{"compound": "RbNaZnO2 (rubidium sodium zinc oxide)", "space_group": "C2/m, no. 12", "method": "r2SCAN", "mean interatomic distance between sodium and its 4 nearest neighbouring atoms [Å]": 2.245}